DFT results

h-MgO, interstitial Cu atom by r2SCAN, against HSE06's band edges → position of the defect's donor level below E_CBM 0.71 eV, distance of the deepest charge transition level from the closer band edge 1.16 eV
(COS)(CO2)5 [P21], N substitutional on O by r2SCAN+rVV10, against HSE06's band edges → position of the defect's donor level below E_CBM 5.49 eV, acceptor level above the VBM 3.15 eV, distance of the deepest charge transition level from the closer band edge 3.15 eV, acceptor-related emission peak energy 2.81 eV, classical capture barrier height in the configuration coordinate diagram 5.26 eV
AlTiAsO6 [P42nm], interstitial F atom by r2SCAN, against HSE06's band edges → position of the defect's donor level below E_CBM 1.51 eV, distance of the deepest charge transition level from the closer band edge 1.51 eV, acceptor level above the VBM 1.74 eV
wurtzite-derived ZnSiN2, interstitial Ar atom by r2SCAN, against HSE06's band edges → position of the defect's donor level below E_CBM 2.65 eV, acceptor level above the VBM 4.75 eV, distance of the deepest charge transition level from the closer band edge 2.20 eV
Mg4CdS5 [I4/m], N substitutional on S by r2SCAN, against HSE06's band edges → position of the defect's donor level below E_CBM 2.12 eV, N acceptor ionization energy 0.89 eV, distance of the deepest charge transition level from the closer band edge 0.89 eV
Mg4TeSe3 [Pm-3m], interstitial H atom by r2SCAN+rVV10, against HSE06's band edges → position of the defect's donor level below E_CBM 0.28 eV, acceptor level above the VBM 1.74 eV, distance of the deepest charge transition level from the closer band edge 0.28 eV, formation energy of H_i⁺ at the VBM 0.58 eV
Na3LiBe4Sb4 [P-3m1], interstitial H atom by r2SCAN, against HSE06's band edges (remark: relaxed again to a c axis 10% longer than its try's) → position of the defect's donor level below E_CBM 1.04 eV, acceptor level above the VBM 0.39 eV, distance of the deepest charge transition level from the closer band edge 0.39 eV, formation energy of H_i⁺ at the VBM 0.84 eV
ZnAs2O4 [P21/c], N on O's site by r2SCAN+rVV10, against HSE06's band edges → position of the defect's donor level below E_CBM 4.51 eV, acceptor level above the VBM 2.14 eV, depth of the deepest nitrogen defect level 2.14 eV
LiCuZnAl2Se2S3 [C2221], As substitutional on Se by r2SCAN, against HSE06's band edges → position of the defect's donor level below E_CBM 2.72 eV, acceptor level above the VBM 1.12 eV, distance of the deepest charge transition level from the closer band edge 1.12 eV, acceptor-related emission peak energy 1.65 eV, classical capture barrier height in the configuration coordinate diagram 1.58 eV
pyrochlore-type La2Zr2O7, interstitial Cu atom by r2SCAN, against HSE06's band edges → position of the defect's donor level below E_CBM 1.12 eV, distance of the deepest charge transition level from the closer band edge 1.91 eV, acceptor level above the VBM 4.49 eV
HgBe4Te5 [I-4m2], interstitial H atom by r2SCAN+rVV10, against HSE06's band edges → position of the defect's donor level below E_CBM 1.25 eV, acceptor level above the VBM 0.66 eV, distance of the deepest charge transition level from the closer band edge 0.66 eV, formation energy of H_i⁺ at the VBM 1.34 eV
NaSrBO3 [P21/c], interstitial H atom by r2SCAN, against HSE06's band edges → position of the defect's donor level below E_CBM 2.45 eV, acceptor level above the VBM 3.23 eV, distance of the deepest charge transition level from the closer band edge 2.45 eV, E_f(H_i⁺) at the VBM referenced to H2(g) -1.39 eV
ErGaO3 [P63cm], interstitial H atom by r2SCAN, against HSE06's band edges (remark: 4f levels left out) → position of the defect's donor level below E_CBM 0.95 eV, acceptor level above the VBM 3.78 eV, distance of the deepest charge transition level from the closer band edge 0.95 eV, E_f(H_i⁺) at the VBM referenced to H2(g) -1.93 eV
Ba3Sr9Bi4I6Br6 [P4/mmm], interstitial H atom by r2SCAN, against HSE06's band edges → position of the defect's donor level below E_CBM 1.23 eV, acceptor level above the VBM 0.36 eV, distance of the deepest charge transition level from the closer band edge 0.36 eV, formation energy of H_i⁺ at the VBM 1.14 eV
Ba3Ca4H12Cl2 [P-6], Na substitutional on Ca by r2SCAN, against HSE06's band edges → position of the defect's donor level below E_CBM 1.71 eV, acceptor level above the VBM 2.17 eV, distance of the deepest charge transition level from the closer band edge 1.71 eV
CuHgTeI [Pna21], interstitial H by r2SCAN+rVV10, against HSE06's band edges → position of the defect's donor level below E_CBM 1.03 eV, acceptor level above the VBM 0.68 eV, distance of the deepest charge transition level from the closer band edge 0.68 eV, formation energy of H_i⁺ at the VBM 1.15 eV